Calculated properties

Q: What does HSE06-D3//r²SCAN+rVV10 give for hexafluoroacetylacetone (enol) adsorbed on amorphous SiO2 with 2.1 OSiMe3 and 2.1 OH per nm² (molecularly adsorbed at 0.69 per nm²) (remark: not checked against measurements; one small patch, and a learned potential made the glass; the surface is metastable, as it has a lower form)?
A: The adsorbate binding energy Eb (more negative = stronger binding) is -0.51 eV.

Task: estimate the HSE06-D3//r²SCAN+rVV10 result for CH4 adsorbed on Si(100)-(2×1), with one OH and one H on each dimer, and every OH on the same side of the row (coverage 0.85 per nm², intact) (remark: not checked against measurements).
Answer: adsorbate binding energy Eb (more negative = stronger binding) -0.15 eV

Q: What does rev-vdW-DF2 give for H₂ adsorbed on the (111) face of rhodium with an existing adlayer of 2.5 acac/nm² (1.57 nm² cell, acac: acetylacetonate) (remark: this method missed its lab check on clean surfaces)?
A: The adsorption energy ΔE_ads (exothermic negative) is -0.35 eV.

Task: estimate the optB88-vdW//rev-vdW-DF2 result for Ru(EtCp)(dmpd) adsorbed on Ru(0001) precovered with 5.0 H per nm² (1.59 nm² cell, dmpd: 2,4-dimethylpentadienyl) (remark: the same calculation in rev-vdW-DF2 missed its lab check on clean surfaces; the search may have missed a lower arrangement of the layer).
Answer: adsorption energy ΔE_ads (exothermic negative) -1.45 eV and E_ads − E_ads(clean surface), positive if weaker 0.04 eV

Task: estimate the RPBE-D3//r²SCAN+rVV10 result for Br2 adsorbed on hydroxylated α-Al2O3(0001), with 15.3 bridging OH per nm² (coverage 0.73 per nm², intact) (remark: not checked against measurements).
Answer: adsorbate binding energy Eb (more negative = stronger binding) -0.76 eV

Task: estimate the rev-vdW-DF2//r²SCAN+rVV10 result for OH adsorbed on hydroxylated monoclinic HfO2(001), with 7.6 bridging OH per nm² (coverage 0.95 per nm², intact) (remark: not checked against measurements).
Answer: adsorbate binding energy Eb (more negative = stronger binding) -1.63 eV

Q: What does rev-vdW-DF2 give for MoH2Cp2 adsorbed on Mo(321) (remark: this method missed its lab check)?
A: The adsorption energy ΔE_ads (exothermic negative) is -4.55 eV and the energy of formation from Mo(s), CH₄(g) and H₂(g) is 7.24 eV.

Q: What does r²SCAN+rVV10 give for hexafluoroacetylacetone (enol) adsorbed on β-Si3N4(0001) with 6.0 NH2 and 6.0 NH per nm² (molecularly adsorbed at 0.67 per nm²) (remark: not checked against measurements; at best metastable, as a reacted form is lower in r2SCAN+rVV10)?
A: The adsorbate binding energy Eb (more negative = stronger binding) is -0.63 eV.

Task: estimate the ωB97M-V//r²SCAN+rVV10 result for BF₃ on wurtzite-type ZnO(101̄0) bearing 3.0 singly coordinated OH, 3.0 bridging OH and 3.0 molecular H₂O per nm² (molecularly adsorbed at 0.75 per nm²) (remark: not checked against measurements).
Answer: adsorbate binding energy Eb (more negative = stronger binding) -1.56 eV

Task: estimate the rev-vdW-DF2//r²SCAN+rVV10 result for atomic F adsorbed on bare Ge(111), with adatoms and rest atoms (2×2) (adsorbate density 0.60 nm^-2) (remark: the same calculation in r2SCAN+rVV10 missed its lab check; the gap nearly closes, so it's sensitive to the cell and method).
Answer: adsorbate binding energy Eb (more negative = stronger binding) -4.45 eV and adsorption energy using one-half the total energy of free F₂ as the zero -3.27 eV